Q: What does r²SCAN give for OsTi$_{15}$Mg$_{16}$O$_{48}$ (space group R3, no. 146)?
A: The volume is 10.2 Å³/atom.

Q: What does r²SCAN give for Pm$_{32}$PN$_{31}$ (space group Cm, no. 8)?
A: The density is 7.87 g/cm³ and the energy above competing phases is 26 meV/atom.